Mg<sub>3</sub>AgZn<sub>2</sub> [P4/mmm] by r²SCAN → NN Mg–Zn separation 2.82 Å, NN Mg–Ag separation 2.85 Å
Hf<sub>6</sub>NbSn<sub>2</sub> [P-62m] by r²SCAN → NN Hf–Nb separation 2.72 Å, NN Hf–Sn separation 2.94 Å
Sr3In3Al [C2/m] by r²SCAN → NN In–Al separation 2.83 Å, shortest In–In bond length 2.99 Å, NN Sr–In separation 3.39 Å
V<sub>4</sub>Cr<sub>3</sub>Fe<sub>2</sub> [P-3m1] by r²SCAN → NN V–Fe separation 2.53 Å, NN V–Cr separation 2.54 Å